Computed values

Compound & Symmetry & Functional & Mean atomic volume [Å³ per atom] \\
\hline
CsCrF$_5$ & Pmc2$_1$, orthorhombic & PBE+U & 18.6 \\